First-principles data

Calculations on the (001) surface plane of manganese iron telluride (MnFeTe2) (P-4m2, no. 115) (terminated by Te over MnFe, from the bulk band edges) with r2SCAN+rVV10 yield an ionization energy of 5.1 eV.
Calculations on ZnCu2SiSe2S2(001) (C2, no. 5) (terminated by a half layer of Zn over Se, from the bulk band edges) with DFT (r2SCAN) yield an ionization energy of 5.1 eV.
Calculations on the (001) surface of C13H14Cl2N2Pb (P21/m) (ending in 2 H over 2 H and Cl, from the bulk band edges) with r2SCAN+rVV10 yield an ionization energy of 5.6 eV.
With hybrid DFT (HSE06), we obtain for GaCu2BSe4(101) (I-4, no. 82) (terminated by Se over Ga, from the bulk band edges) an ionization energy of 5.6 eV.